Calculated properties

| Formula | Space group | Functional | Mean altermagnetic splitting in HSE06 [eV] |
|---|---|---|---|
| CuWO3F2 | P21/m | a test of r2SCAN's magnetic order (no splitting calculated) | 0.000 |